formula & system & theory & electronic density of states near the Fermi level (within about 0.2 eV) [states/eV per atom] \\
\hline
hexagonal close-packed metallic lead & (0001)-oriented surface, film thickness 11.7 Å & GGA-PBEsol & 0.516 \\